Simulation summary

r2SCAN run on MoO4Zr (space group P2_1/c) finished: volume = 12 Å^3/atom
r2SCAN run on Pt2ScTi (space group Cmcm) finished: density = 11.63 g cm⁻³, energy relative to competing phases = 25 meV/atom, cohesive energy Ec = 6.16 eV/atom, Fermi-level density of states = 0.75 per eV per atom
r2SCAN run on Rh5BeAl4 (space group P4/mmm), (111) surface finished: surface energy per unit area = 2.4 J/m²
r2SCAN+rVV10 run on HfO6SnZr (space group Pna2_1) finished: density = 7.38 g cm⁻³, energy relative to competing phases = 39 meV/atom, cohesive energy Ec = 6.86 eV/atom
r2SCAN run on B4Be4Re3 (space group I4/mmm) finished: bulk modulus K = 264 GPa
r2SCAN run on BGeO5Sc (space group Cmme) finished: density = 4.23 g cm⁻³, energy relative to competing phases = 154 meV/atom, cohesive energy Ec = 6.11 eV/atom
r2SCAN run on Cu2RuO4 (space group P2/m) finished: density = 6.36 g cm⁻³, energy relative to competing phases = 92 meV/atom, cohesive energy Ec = 4.50 eV/atom
r2SCAN run on AgCu2Ir (space group P-6m2) (remark: the magnetic order is undecided) finished: maximum local magnetic moment = 0.41 μ_B, μ_0M_s = 0.10 T, absolute spin polarisation at the Fermi level = 32 %, magnetic energy difference ΔE = E_other − EFM (lowest-energy other order) = 1 meV per magnetic atom
r2SCAN+rVV10 run on CuSe2 (space group P1) (remark: the crystal is unstable) finished: exothermicity of the O2 uptake reaction = 2.77 eV per molecule
r2SCAN+rVV10 run on O5SiSn2Zn (space group P2_1/c) finished: volume = 16 Å^3/atom
r2SCAN run on K7LiSi8 (space group Pa-3) finished: density = 1.72 g cm⁻³, energy relative to competing phases = -16 meV/atom, cohesive energy Ec = 2.98 eV/atom
r2SCAN run on O2ScY (space group R-3m), (10-11) surface finished: surface energy per unit area = 1.2 J/m²
derived from G0W0 from HSE06 run on Be2SnSiAs4 (space group I-4) finished: one-shot GW bandgap correction ΔEg on top of HSE06 = 0.35 eV
r2SCAN run on La2Y2MnFe3O12 (space group P21/c) finished: rigidity modulus = 67 GPa, elastic modulus (E) = 177 GPa
r2SCAN run on ZrSi3 (space group I4/mmm) finished: ΔHf = -0.2 eV/atom
r2SCAN run on Hf2N4V (space group P6_3/mmc) finished: density = 9.48 g cm⁻³, energy relative to competing phases = 69 meV/atom, cohesive energy Ec = 6.79 eV/atom, Fermi-level density of states = 0.48 per eV per atom
r2SCAN run on GaTi2V5 (space group Fm-3m) finished: bulk modulus K = 115 GPa
r2SCAN run on Nb2Sr (space group Pmma) (remark: the magnetic order is undecided) finished: total magnetic moment per atom = 0.0 μB per atom
r2SCAN run on B2Fe5W (space group I4/mcm) finished: volume = 11 Å^3/atom
r2SCAN+rVV10 run on PtS6SbV (space group P312) finished: volume = 21 Å^3/atom
r2SCAN run on Ni3PdSb3 (space group P6_3mc) finished: computed bandgap energy = 0.0 eV
r2SCAN+DMFT at 600 K with a fixed double counting, paramagnetic run on CoS (space group P4_2/mnm), double counting: fixed, bands: r2scan, kelvin: 600 finished: PM-state E_gap (DMFT) = 0.0 eV, maximum persistent local magnetic moment along one axis in the paramagnetic state (DMFT) = 0.71 μ_B, maximum DMFT instantaneous local moment √⟨m_z²⟩ = 1.67 μ_B
r2SCAN run on LuMoO3 (space group P6_322) finished: volume = 13 Å^3/atom
r2SCAN run on Co4Ge2MnTi (space group I4_1/amd) finished: total magnetic moment per atom = 0.9 μB per atom [measured: Co2Mn0.5Ti0.5Ge (alloy, Fm-3m): saturation moment per atom = 0.85 μB (low temperature compared to Tc, SQUID magnetometry)]
r2SCAN run on BeCN2 (space group Pc) finished: bulk modulus K = 201 GPa
r2SCAN run on Hf3O4 (space group Cmc21) finished: volume = 14 Å^3/atom
r2SCAN+rVV10 run on YCu5S4 (space group P21/c) finished: ΔHf = -0.8 eV/atom
r2SCAN+DMFT at 600 K run on Ni2O7V2 (space group P2_1/c) finished: percentage of magnetic-ion-derived states at the poorer edge of the DMFT gap Eg, reported as 0 if Eg is zero or set by a wide band = 4 %
r2SCAN+U run on CaIn2NiO5 (space group C2/m) finished: volume = 12 Å^3/atom
r2SCAN+rVV10 run on Ga2O5Sn2 (space group Pnma) finished: volume = 13 Å^3/atom
r2SCAN run on Ca2S4Sn (space group P2_1/m) finished: density = 3.32 g cm⁻³, energy relative to competing phases = 242 meV/atom, cohesive energy Ec = 4.12 eV/atom [measured: Ca2S4Sn (orthorhombic, Pnma): density = 2.9256 g/cm³ (calculated from X-ray cell)]
r2SCAN run on fcc H3Tb (remark: 4f moments left out) finished: total magnetic moment per atom = 0.0 μB per atom